Simulation summary

We ran DFT (r2SCAN) on Si substitution for Hf at the (011) twin boundary in m-HfO2 (substituting on the most open Hf site, charge 0, one solute atom per 1.13 nm²) (remark: not checked against measurements) and found that its ΔE_seg from a substitutional site in bulk HfO2 (negative = attractive) is -1.53 eV.